Benchmark for 2H-BaMnO3 (P63/mmc)

### Lattice constant a
| source | value | notes |
|---|---|---|
| lab | 5.7 Å | BaNiO3 type, low-temperature form |
| lab | 5.699 Å | 2H-BaNiO3 type |
| DFT (PBEsol) | 5.655 Å | calculated |
| DFT (PBE) | 5.759 Å | calculated |
| r2SCAN meta-GGA | 5.702 Å | calculated |